DFT results

Ta$_2$Ni(101) on top of cubic ZrO$_2$(110) was studied in r²SCAN+rVV10 (remark: this method failed a lab check: work of separation), where its work of interfacial separation equals 2.95 J/m2. Within r²SCAN+rVV10, RuAl(110) on top of VFeSb(110), coincidence cell 2 (remark: this method failed a lab check: work of separation) is found to have a work of interfacial separation of 3.98 J/m2. CaTe(100) on top of SnTe(100) was studied in r²SCAN+rVV10, where its work of interfacial separation equals 0.719 J/m2, its shortest interfacial contact distance equals 3.20 Å and its interface dipole potential step ΔV equals -0.535 eV. the WS$_2$/HfS$_2$ vdW heterojunction was studied in r²SCAN+rVV10, where its areal binding energy equals 15.8 meV/Å², its interlayer distance equals 3.38 Å and its potential step due to the interface dipole equals -0.0279 eV.